Simulation summary

formula  system  functional  length of its Si-Si bond to the surface (before the kick) [Å]  mean silicon-hydrogen bond length within the group before the kick [Å]  initial net Bader charge of the group [e]
modified H:Si(110), 1 ML H on top Si sites plus 3.2 H per nm²  recoil ejection of SiH3 from the surface, SiH3 recoiling as a unit along the outward normal, bound to the surface by 1 Si–Si bond, its Si initially 0.91 Å below the uppermost atom, 1.25 nm² supercell at 0 K  DFT-r2SCAN  2.35  1.49  0.06